HfNb4 (space group #166), at the lattice parameters of TiNb4; HSE12 (remark: without LO-TO splitting); highest Γ-point phonon frequency 203 1/cm